{"formula": "CoFe₃O₆", "sg": "Cm", "case": "transition: Curie", "xc": "r2SCAN+U fit to orders, Monte Carlo", "Curie point from a fit to magnetic orderings [K]": 603}